| formula | system | theory | remark | result |
|---|---|---|---|---|
| H-terminated Si(100)-(2×1) (one H per dimer atom) | C atom (in C4H9O; bonded to 2 H, O and C) of reacted butanal (turned into C4H9O (with H from the slab, on Si)), coverage 0.85 per nm² | HSE06 ΔSCF on r2SCAN+rVV10 geometries | not checked against measurements; other products may be lower | core-level C 1s binding-energy shift (relative to C bonded to H, O and C in gaseous butanal) -3.05 eV |
| clean Mo(110) | C atom (bonded to F and 2 C, and to Mo of the surface) of intact adsorbed hexafluorobutadiene, coverage 0.89 per nm² | PBEsol ΔSCF on r2SCAN+rVV10 geometries | not checked against measurements; at best metastable, as a reacted form is lower | core-level C 1s binding-energy shift (relative to C bonded to 2 C and F in gaseous C4F6, after adding the adsorbate-free surface's work function) -3.26 eV |
| bare Ru(0001) | C atom (bonded to H, 2 C and Ru; one of 5 alike) of intact adsorbed Ru(EtCp)2, coverage 0.99 per nm² | RPBE ΔSCF on r2SCAN+rVV10 geometries | not checked against measurements; at best metastable, as a reacted form is lower; the hole is probably overscreened in this small cell; a charge-transfer final state, so the main line may lie higher | C 1s core-level shift (CLS), vacuum-aligned by adding the adsorbate-free surface's work function, referenced to C bonded to H, 2 C and Ru in an isolated Ru(EtCp)2 molecule (heavy-neighbour distances 1.43, 1.43 and 2.18 Å) 0.29 eV |
| amorphous SiO2 bearing 4.1 silicon-bound CH3 groups per square nanometer | C atom (in CH2O2; bonded to H and 2 O, and to C of the surface) of reacted HCOOH (turned into C2H5O2 (with CH3 from the slab, on Si)), coverage 0.69 per nm² | HSE06 ΔSCF on r2SCAN+rVV10 geometries | not checked against measurements; one small patch, and a learned potential made the glass; other products may be lower | C 1s core-level shift relative to C bonded to H and 2 O in gas-phase HCOOH -2.58 eV |
| bare monoclinic HfO2(-111) | C atom (bonded to O and 2 C) of intact adsorbed acetylacetone (enol), coverage 0.76 per nm² | PBEsol ΔSCF on r2SCAN+rVV10 geometries | not checked against measurements; at best metastable, as a reacted form is lower | C 1s core-level shift relative to C bonded to O and 2 C in gas-phase Hacac (heavy-atom neighbors at 1.31, 1.38 and 1.49 Å) -1.05 eV |
| clean (110) surface of RuAl | C atom (in C14H17Ru; bonded to 3 H and C; one of 2 alike) of reacted Ru(EtCp)2 (split into C14H17Ru (on Al and Ru) and H (on Ru)), coverage 1.00 per nm² | PBEsol ΔSCF on r2SCAN+rVV10 geometries | not checked against measurements; other products may be lower; the hole is probably overscreened in this small cell | core-level C 1s binding-energy shift (relative to C bonded to 3 H and C in gaseous Ru(EtCp)2, after adding the adsorbate-free surface's work function) -0.38 eV |
| hydroxylated α-Al2O3(0001) termination with 15.3 μ-OH/nm² | C atom (in C4H12NSi; bonded to 3 H and C; one of 3 alike) of the adsorbed product of the step O-H* + SiH2(NHtBu)2 → O-SiH2(NHtBu)* + tBuNH2, coverage 0.73 per nm² | PBEsol ΔSCF on r2SCAN+rVV10 geometries | not checked against measurements; the product may have lower forms | core-level C 1s binding-energy shift (relative to C bonded to 3 H and C in gaseous SiH2(NHtBu)2) -0.71 eV |